r²SCAN gives interstitial oxygen impurity at the Σ17 asymmetric grain boundary (1 -5 5)/(-7 -1 1) in body-centred cubic molybdenum, misorientation angle 61.9° (site ranked 51 of 60 from the most stable by a learned potential, 0.71 solute atoms per nm²) (remark: not checked against measurements) a segregation energy E_seg, referenced to the lowest-energy site in bulk Mo (negative means segregation is favorable) of -0.82 eV.